Q: What does DFT-r2SCAN give for MgNiF6 [R-3]?
A: The energy of formation is -2.50 eV/atom.